Within DFT (r2SCAN), La₂NiRu (Amm2) is found to have a cell volume per atom of 23 Å3/atom.
Within DFT (r2SCAN), TaMn₄Zn (F4̄3m) is found to have an average partial charge on tantalum by Bader partitioning of 0.81 e, an average partial charge on manganese by Bader partitioning of -0.19 e and an average partial charge on zinc by Bader partitioning of -0.03 e.